Calculated properties

When GeTe2 (amorphous) is measured, the optical gap is 0.85 eV (film, as-deposited by vacuum evaporation, Tauc plot).
Q: What does HSE06 give for monoclinic GeTe2 [P21/c]?
A: The calculated band gap is 1.25 eV.

Q: What does r2SCAN+rVV10 give for K6MgO4 [P63mc]?
A: The shear modulus is 21 GPa and the Young's modulus is 54 GPa.

Task: estimate the r2SCAN result for rhombohedral ZrY8N6 [R-3].
Answer: plasma energy in r2SCAN 3.06 eV, resistivity at 300 K of a square wire 8 nm wide in r2SCAN 44.3 μΩ cm, phonon-limited resistivity at 77 K by Ziman's formula in r2SCAN 3.40 μΩ cm, Drude lifetime of the electrons at 300 K 13.9 fs, rise of the phonon-limited resistivity with temperature at 300 K in r2SCAN 0.421 % per K and ratio of the highest to the lowest resistivity by direction in r2SCAN 5.73

Task: estimate the r2SCAN result for tetragonal Ta7BaO9 [P4/mmm].
Answer: bulk modulus 235 GPa